DFT results

1. Si [Pbam]: LDA computed minimum direct band gap 1.032 eV [measured: Si (Fd-3m): smallest direct gap = 3.48 eV]
2. BSi2As [I-42d], +1% biaxial strain in the (100) plane: GGA-PBEsol elastic strain energy 2.106 meV/atom, average of the two in-plane principal stresses (tension taken as positive) 2.069 GPa
3. Sc2BaSnO6 [R3]: GGA-PBEsol softest optical mode frequency at q = 0 (negative if unstable) 102.3 cm^-1, average ε∞ 4.705, polarization-averaged long-wavelength refractive index 2.169, optical anisotropy Δn (ne − no) -0.077
4. Au2SnSb [R-3m], (11-20) biaxial strain, ε = +1.5%: r²SCAN length of lattice vector c 19.49 Å, calculated density 11.29 g/cm^3, mean NN distance 2.840 Å, shortest Sb–neighbor distance in the first coordination shell 2.843 Å, maximum first-shell Sb–neighbour separation r_max 2.885 Å, strain perpendicular to the (11-20) plane -1.924 %
5. Sn3Pb5O12 [P1]: LDA (remark: doubtful) hole conductivity effective mass (directional harmonic mean) 1.907 m₀
6. GaAl3As3Bi [R3m]: r2SCAN-L E_form -0.36 eV per atom
7. ScYAuAg [F-43m]: rSCAN (remark: doubtful: it includes the strain energy of another functional's geometry) E_form -0.61 eV per atom
8. TaIn3 [I4/mmm]: BEEF-vdW density of states N(E) averaged over approximately EF ± 0.2 eV 0.364 states/eV per atom, average Fermi velocity 3.411 10⁵ m/s